Simulation summary

Within r2SCAN+rVV10, Zr(NEtMe)4 adsorbed on fluorinated β-Ga2O3(010), with 2.9 terminal F and 8.7 bridging F per nm² (molecular adsorbate, areal density 0.49 nm⁻²) (remark: the surface is metastable, as it has a lower form; a bond of the surface opens) is found to have an E$_{def}$,surf of 2.44 eV, a ΔE$_{def}$ of the adsorbate of 2.28 eV, an adsorbate-slab interaction energy, excluding deformation energies of -8.39 eV and a nonlocal dispersion contribution to the adsorption energy of -1.11 eV.